crystal, space group, case, functional, remark, result
PtPdCu2, Fm-3m, "(110) surface, 10.5 Å film", HSE06, -, density of states within about 0.2 eV of the Fermi energy 0.660 states/eV per atom
MnPdO4, -, "F substituting for O (next to 2 Mn and 1 Pd) in a sheet, 1 in 24", HSEsol, not the ground state, ionization potential (IP) 8.45 eV
LaYGeSe, R3m, -, PET-MAD-S 1.6 (machine-learned potential), -, atomic volume 27.6 Å^3/atom
ZrTi2VN4, #22, "neutral zirconium vacancy (Vac(Zr)), 32 atoms per supercell", HSE06, -, net spin magnetisation per cell 0.003 μ_B; highest spin magnetic moment among all atomic sites 2.102 μ_B